formula & symmetry & case & functional & remark & result \\
\hline
monoclinic Ag5Cu3 & P2/m, monoclinic & +1.6% biaxial strain in (001), no Poisson relaxation & GGA-PBEsol & - & DOS near E_F (about ±0.2 eV) 0.317 states/eV per atom; energy relative to the unstrained structure 6.466 meV atom⁻¹; average in-plane normal stress (+ tensile, − compressive) 4.226 GPa \\
orthorhombic In2CuVS4 & Amm2, orthorhombic & - & HSEsol & - & maximum local spin moment 1.986 μB \\
tetragonal Fe6ZnGe & P4/mmm, tetragonal & - & GGA-PBEsol & - & DOS near E_F (about ±0.2 eV) 0.552 states/eV per atom; spin polarization around the Fermi energy -6.19 %; maximum local spin moment 2.400 μB \\
MgCd3Zn2S6 & P3m1 & -3% biaxial strain in the (11-20) plane, other dimensions held & PET-MAD-S 1.6 (machine-learned potential) & - & energy relative to the unstrained structure 19.70 meV atom⁻¹; average in-plane normal stress (+ tensile, − compressive) -4.838 GPa \\
Ti2SSeTe2 & R3m & - & HSE & - & calculated band gap 0.76 eV \\
monoclinic Rb2AsGeH & P21/m, monoclinic & - & r²SCAN & - & mean radius of the first coordination shell around the germanium site 1.639 angstrom \\
monoclinic bismuth selenochloride & P21/m, monoclinic & - & HSE06+D3(BJ) & - & calculated direct band gap 2.279 eV; median photon energy of the optical transitions 4.991 eV \\
orthorhombic MgCd3Se3Te & Amm2, orthorhombic & - & r2SCAN-L & - & volume per atom 29.9 Å³ per atom \\
monoclinic La3B2C2N2 & C2/m, monoclinic & - & WC & - & DOS near E_F (about ±0.2 eV) 0.226 states/eV per atom \\
tetragonal FeCoPd6 & P4/mmm, tetragonal & (001) biaxial strain, ε = -1.5% & HSE03 & - & DOS near E_F (about ±0.2 eV) 0.494 states/eV per atom; spin polarization around the Fermi energy -54.72 %; maximum local spin moment 3.782 μB \\
rhombohedral CsIF2 & R-3m, rhombohedral & - & HSE & - & calculated band gap 3.91 eV \\
rhombohedral Ca3Cu7MgZn & R-3m, rhombohedral & R-3m chemical order, 100% hetero-pairs & vdW-DF3-opt1 & - & DOS near E_F (about ±0.4 eV) 0.481 states/eV per atom \\
LiHTe & Pmc21 & - & GGA-PBEsol & - & volume per atom 22.3 Å³ per atom \\
tetragonal LaMn2SiGeC & P4mm, tetragonal & - & HISS & - & net magnetization 1.13 Bohr magnetons per atom \\
quaternary Heusler CrFeCoGe & F-43m, cubic & (001) biaxial strain, ε = +0.8% & PBEsol+DMFT & - & largest screened d-shell local moment in the paramagnetic phase 2.215 μB; largest instantaneous d-shell magnetic moment 2.791 μB \\
TaRu2 & P6422 & at 4 GPa & GGA-PBEsol & - & calculated band gap 0.00 eV \\
tetragonal SrEu9Si6 & I4/m, tetragonal & - & PBE+U & - & formation enthalpy -0.43 eV per atom \\
trigonal ZrSnS2Se2 & P3m1, trigonal & - & GW (G₀W₀@PBE) & - & calculated direct band gap 1.954 eV \\
orthorhombic YScTi2V2Ir4 & C222, orthorhombic & - & MACE-MPA-0 (machine-learned potential) & doubtful: it relaxed to a cell whose proportions differ from the given one's by over 8% & volume per atom 18.3 Å³ per atom \\
tetragonal hafnium germanate & I-4m2, tetragonal & - & GGA-PBEsol & - & formation enthalpy -2.58 eV per atom \\
tetragonal RhIn2 & I4/mcm, tetragonal & - & r²SCAN & - & bulk elastic modulus 42 GPa \\
trigonal HfTa3Si2C6 & P3m1, trigonal & - & LAK & doubtful: it includes the strain energy of another functional's geometry & formation enthalpy -0.10 eV per atom \\
rhombohedral Sr2PtZn & R3m, rhombohedral & - & PET-MAD-S 1.6 (machine-learned potential) & - & frequency of the lowest Γ-point optical mode (negative values denote imaginary frequencies) 80.97 cm⁻¹ \\
Cr8Co & I4/mmm & +1.2% uniaxial strain along [100] & GGA-PBEsol & - & net magnetization 0.26 Bohr magnetons per atom \\